DFT results

| formula | symmetry | system | functional | remark | result |
|---|---|---|---|---|---|
| germanium monosulfide | - | 2D form, +1.5% in-plane biaxial strain | PBE+D3(BJ) | - | computed direct band gap 1.843 eV |
| ZrTiS2Se2 | P3m1 | - | PBE+D3(BJ) | without LO-TO splitting | highest-frequency Γ mode without LO–TO splitting 344 cm-1 |